an O vacancy near the interface of orthorhombic Hf0.5Zr0.5O2(100) on amorphous SiO2, 1.8 Å into the amorphous SiO2 from interface 1, total charge 0, reaction: Si-Si + a free H atom → Si• + H-Si, or a bridge of H by RPBE (remark: one path at one site in one model; an end point may not be fully relaxed; may include a change elsewhere in the stack; not checked against measurements) -> energy of the initial state relative to the neutral site alone and a free H atom 0.20 eV